Simulation summary

Calculations on Ag2CuAsSe4 (I-4) with r2SCAN+D3(BJ) yield an atomic volume of 23.9 Å3/atom.